Simulation summary

## gas-phase dissociation Ta(NMe2)4 → Ta(NMe2)3 + NMe2
r2SCAN-D4//ωB97X-D3(BJ) results
remark: not checked against measurements
D_0: 3.45 eV

## MoF6 precursor or reactant on a fluorinated α-Al2O3(0001) surface with 15.3 bridging fluorine atoms per nm², adsorbed as the whole molecule, 0.73 per square nanometre
r2SCAN+rVV10 results
remark: not checked against measurements
adsorption energy, negative when adsorption is favourable: -0.28 eV

## single Bi atom on free-standing monolayer 1H-WS2 with a V_WS3 vacancy complex (one W and three neighbouring S, cut from the upper face)
r2SCAN+rVV10 results
remark: this method missed its lab check
depth of the deepest binding site below the free-atom energy (positive if bound): 2.25 eV
E_TS (through-sheet penetration, free atom = 0): -0.37 eV
relative energy of the deepest site (zero: Bi atom in its bulk): 0.30 eV
transition-state energy for passing through the sheet, relative to bulk Bi: 2.18 eV
energy at the global minimum site vs. adatom on the pristine sheet: -1.97 eV
energy of the penetration transition state referenced to the adatom on the pristine sheet: -0.09 eV

## otherwise H-covered Si(110), band of the Si-H stretch of SiH bonded to three Si (2 modes per cell) at the reacting site after the step SiH2Cl2(g) → SiH2Cl* + Cl* (at two bonded surface atoms (bare Ge and bare Ge)), 1.3 nm² cell
rev-vdW-DF2 results
remark: not checked against measurements; the product may have lower forms
out-of-plane IR intensity per cell: 8.3 km/mol

## Ni at the Cu(111)/3C-SiC(111) coincidence interface with Si-terminated SiC, Γ = 1/0.72 atoms/nm², 13:9 interface supercell, twisted by 13.9°, SiC lattice strained -1.4% and -1.4%
r²SCAN results
remark: not checked against measurements; an idealized interface, with no sites tried inside the SiC
segregation energy at the preferred site with respect to the substitutional position in bulk Cu (negative = exothermic): -0.17 eV

## BMe3 adsorbed on amorphous SiO2 with 4.1 OH per nm², adsorbed as the whole molecule, 0.69 per square nanometre
r2SCAN+rVV10 results
remark: one small patch, and a learned potential made the glass; the surface is metastable, as it has a lower form
closest nonbonded H···H contact between adsorbate and surface: 1.85 Å

## the reaction SiCl3N(CH3)2* → SiCl2N(CH3)2* + Cl* on Si/Ti-terminated C54-TiSi2(131) (axes a < b < c)
optB88-vdW//rev-vdW-DF2 results
remark: not checked against measurements
reaction energy E_rxn, non-interacting separate adsorbates: -2.16 eV

## gas-phase dissociative electron attachment e⁻ + Si(NHtBu)2 → Si(NHtBu)⁻ + NHtBu
PBE0-D3(BJ)//ωB97X-D3(BJ) results
remark: not checked against measurements; a ground state's spin is unsure
reaction threshold energy from thermochemistry at 0 K: 3.66 eV

## gas-phase ion-pair dissociation e⁻ + CHClBrI → CHClI⁺ + Br⁻ + e⁻
CCSD(T)//ωB97X-D3(BJ) results
remark: not checked against measurements
reaction threshold energy from thermochemistry at 0 K: 7.19 eV

## gaseous CrO2Br⁺, singlet, cation of: bromodioxochromium
B2GP-PLYP-D3(BJ)//ωB97X-D3(BJ) results
remark: a ground state's spin is unsure
relative electronic energy of the triplet (singlet = 0): 3.23 eV

## silylation channel of the gas-phase Nb(CH3)3Cl2 + SiH4 reaction leading to Nb(SiH3)(CH3)2Cl2 + CH4
CCSD(T)//ωB97X-D3(BJ) results
remark: not checked against measurements
enthalpy change of the reaction at 298 K: -20.3 kJ mol⁻¹

## InGaZnO4 (IGZO) (#10), O(i)-Hf(In) complex, ordered rows of Ga and Zn, defect charge -1, sites: O (1 × O–Zn 1.98 Å, 3 × O–In 2.15–2.17 Å) and In (6 × In–O 2.15–2.21 Å)
r²SCAN results
average Bader charge of 2 O atoms 1.3 Å from the defect center: -1.27 e
net Bader charge of one zinc atom located 2.0 Å from the centre of the defect: 1.36 e
average Bader charge of 2 In atoms 2.6 Å from the defect center: 1.90 e
net Bader charge of one oxygen atom located 2.6 Å from the centre of the defect: -1.32 e
average Bader charge of 2 O atoms 2.7 Å from the defect center: -1.31 e
average Bader charge of 2 O atoms 2.8 Å from the defect center: -1.32 e

## Pd2Si (palladium silicide) (#189), off-stoichiometric, +0.2 at.% Pd
r2SCAN + transition-state theory with r2SCAN vibrations results
remark: this method missed its lab check on diffusion in compounds; the vibrations may not be converged with the k-points; a lower path may exist; may not be converged with the cell's size; the crystal distorts easily, so it may depend on the cell; may be far off, as the crystal is nearly unstable
log10 of the mass-transport (not tracer) diffusion coefficient of whole formula units in cm²/s at 100 °C in the basal plane: -34.4
log10 of the mass-transport (not tracer) diffusion coefficient of whole formula units in cm²/s at 300 °C in the basal plane: -23.9
log10 of the mass-transport (not tracer) diffusion coefficient of whole formula units in cm²/s at 400 °C in the basal plane: -21.1
frequency factor for net diffusion of entire formula units perpendicular to the c axis (not tracer diffusion): 2e-05 cm²/s

## clean ruthenium (0001) surface, reaction [C6H17N2Si]* + Hf(OtBu)4 → OtBu* + [C6H17N2Si]Hf(OtBu)3* (Hf(OtBu)4 = tetrakis(tert-butoxo)hafnium) at a full inhibitor layer of bis(dimethylamino)dimethylsilane (bound by SiMe2(NMe2)2 → SiC6H17N2* + ½ H2; 1.9 per nm²), 1.57 nm² periodic slab model
optB88-vdW//r2SCAN+rVV10 results
remark: not checked against measurements; a structure isn't fully relaxed; from a constrained structure, not a true saddle
ΔE_TS (vs. separated reactants): 3.21 eV
activation energy from the adsorbed state: 4.41 eV

## Ag_4/GaAs(110) (clean surface), unreacted on the surface
HSE06+D3(BJ)//r2SCAN+rVV10 results
remark: the same calculation in r2SCAN+rVV10 missed its lab check; the flat form isn't level
energy of the heaped or upright form less the flat-lying form: 1.22 eV

## bare NiAl(110), surface Ni atom (bonded to 6 Al and 4 Ni, and to S of the adsorbate; level with the adsorbate-free surface's top heavy atom) beside intact adsorbed EtSH, coverage 1.08 per nm²
r2SCAN ΔSCF on r2SCAN+rVV10 geometries results
remark: its lab check passed, but had no case like this
Fermi-referenced Ni 2p3/2 XPS binding energy calibrated to a single measured peak: 852.83 eV
Ni 2p3/2 core-level shift with respect to the substrate line: -0.04 eV
initial-state contribution to the Ni 2p3/2 core-level shift relative to the substrate peak: 0.09 eV
Ni 2p3/2 XPS shift due to final-state effects, measured from the substrate's own peak: -0.13 eV

## t-ZrO2 (001) slab in vacuum (P42/nmc, 8 cation layers), indices based on a 3.6 × 3.6 × 5.2 Å unit cell, bare surfaces
r2SCAN+rVV10 results
remark: not checked against measurements
effective coordination number (ECoN) of cation layer 1, counted from the surface (average of the two surfaces): 4.6
effective coordination number (ECoN) of cation layer 2, counted from the surface (average of the two surfaces): 5.8
effective coordination number (ECoN) of cation layer 3, counted from the surface (average of the two surfaces): 6.3
effective coordination number (ECoN) of cation layer 4, counted from the surface (average of the two surfaces): 6.5

## a-HfO2 with a surface OH coverage of 6.7 per nm², reaction [C4H9N]H* + HfCp(NMe2)3 → [C4H9N]Hf(C5H5)(NMe2)2* + HNMe2 (HfCp(NMe2)3 = (cyclopentadienyl)tris(dimethylamido)hafnium) at a full inhibitor layer of butylamine (bound by BuNH2 + OH* → C4H10N* + H2O; 4.2 per nm²), 1.19 nm² periodic slab model
r2SCAN+rVV10 results
remark: not checked against measurements; one patch of a glass that a learned potential made
energy of the adsorbed products relative to the separated reactants: 1.38 eV
net reaction energy with reactants and products at infinite separation: 1.00 eV

## free-standing (100) film of 4 cation layers cut from body-centred tetragonal (P42/mnm) ZnO, indices based on a 5.5 × 5.5 × 3.3 Å unit cell, bare surfaces
r2SCAN+rVV10 results
remark: not checked against measurements
d_1,2 (cation layers numbered from the surface, mean of both surfaces): 2.613 Å
d_2,3 (cation layers numbered from the surface, mean of both surfaces): 2.690 Å

## the gas-phase ligand exchange ZrCl4 + SiH2I2 → ZrCl3I + SiH2ClI
ωB97M-V//ωB97X-D3(BJ) results
remark: not checked against measurements
ΔH‡(298 K) relative to separated reactants on the singlet surface: 79.1 kJ mol⁻¹

## amorphous Si3N4 surface with 4.3 NH2 nm⁻² and 4.3 NH nm⁻², MoCl5 adsorbed on a full inhibitor layer of benzenethiol (bound by PhSH + NH2* → C6H5S* + NH3; 3.4 per nm²), at a gas pressure of 10 Pa, in a 1.16 nm² simulation cell
transition-state theory on rev-vdW-DF2//r2SCAN+rVV10 results
remark: not checked against measurements; one patch of a glass that a learned potential made; the slab has a lower form; with estimated vibrations
log10 of the equilibrium site occupancy (fraction of sites) by the intact molecule at 400 °C, neglecting reactions: -9.5

## isolated AlN(10-10) slab of 6 cation planes built from the P6_3mc wurtzite phase, 2×1 supercell, 2 H2O adsorbed on each surface per 31 Å² cell
r2SCAN+rVV10 results
remark: not checked against measurements
mean bond distance from surface N to its 4 nearest-neighbor cations: 1.89 Å
average Bader charge on surface N atoms bonded to 4 cations: -2.41 e
⟨d_M–NH⟩ for surface μ_3-NH: 1.90 Å
avg. NH Bader charge (at the surface, bound to 3 cations): -1.62 e
average M–NH2 bond length for surface NH2 coordinated to 1 cation: 1.81 Å
avg. NH2 Bader charge (at the surface, bound to 1 cation): -0.77 e

## orthorhombic (Pca2_1) Hf0.5Zr0.5O2(001) ferroelectric capacitor with W(110) electrodes at zero bias, 8 cation planes thick, ordered alloy, bcc W strained to fit the film, abrupt single-domain model, polarization counted from cubic fluorite, with 1 O added for each outermost cation at its top interface, polarized away from the top interface, at the interface that the polarization points away from
r2SCAN+rVV10 results
remark: not checked against measurements
surface density of contacts between the film's Zr and the electrode's W: 11.4 per nm²
minimum distance between Zr in the film and W in the electrode: 3.22 Å
mean contact distance d(Zr_film–W_electrode): 3.58 Å

## beta-gallium(III) oxide, Ga(i)-N(O) complex, charge state +2, 3-fold coordinated O site and 4-fold coordinated Ga site, C1 symmetry but close to Cs
RPBE at r2SCAN's lattice results
average N–Ga bond length over 2 bonds to the defect N: 1.832 Å

## porous organosilicate glass (SiCOH) with two methyl groups to three Si (modelled as Si27C18O45H54), one Ne atom, at one cell's bottleneck, centred 2.89 Å from the nearest atom of the undisturbed glass, closest contact Ne to O 2.94 Å, at the transition state
r2SCAN+rVV10 results
remark: the glass is a bond-switching model; a lower path may be missing
net Bader charge of the neon atom: -0.01 e
max. glass-atom displacement: 0.05 Å
E_strain (glass): 0.00 eV

## Ag_3/TaC(100) (clean surface), most stable three-dimensional or standing geometry
r2SCAN+rVV10 results
shortest Ag-Ag distance in the cluster: 2.63 Å
distance to the nearest surface C atom: 2.16 Å
net Bader charge of the cluster: -0.05 e
sum of the Hirshfeld spin moments of the cluster atoms: 0.0 μ_B
cluster–substrate binding energy excluding the relaxation of the detached cluster (positive = bound): 3.50 eV

## an adlayer of AlF on Ir(111), 1.03 nm² cell
rev-vdW-DF2 results
work function at a coverage of 15.5 per nm²: 3.64 eV
mean Bader partial charge summed over each adsorbate, at 15.5 adsorbates per square nanometer: 1.35 e

## SiC (silicon carbide) (#186), 4H, uniaxial tensile stress along [0001]
HSE06 on r2SCAN geometries results
remark: the same calculation in r2SCAN missed its lab check
ideal strength in tension, estimated at the strain where the r2SCAN stress peaks: 51.2 GPa

## MoSi2, (2 1 -1) surface, C11b structure, unreconstructed, vicinal to (110), third lowest-energy edge termination in PBEsol at midway chemical potentials, whose least coordinated atom is Mo with 5 neighbours, with 1 fewer Si atom per period than the crystal and its terraces would have
GGA-PBEsol results
remark: not checked against measurements
WF: 3.75 eV

## gas-phase dissociative ionization e⁻ + MoCl4(NCMe)2 → MoCl3(NCMe)2 + Cl⁺ + 2 e⁻, NCMe: acetonitrile
r2SCAN-D4//ωB97X-D3(BJ) results
remark: not checked against measurements
reaction threshold energy from thermochemistry at 0 K: 16.11 eV

## In-Ga-Zn oxide (amorphous, 2:2:1 metal atomic ratio), Zn atom (bonded to 4 O at 1.94 to 2.07 Å), defect-free quenched configuration #4
r²SCAN results
remark: such values missed their lab check; a learned potential made the glass
⁶⁷Zn quadrupole coupling C_Q (eQV_zz/h): 14.6 MHz
η_Q: 0.45

## gaseous Nb(NH2)3, name: triamidoniobium
r2SCAN-D4//ωB97X-D3(BJ) results
remark: not checked against measurements
ionization energy without geometry relaxation: 6.38 eV
first adiabatic ionization energy: 5.63 eV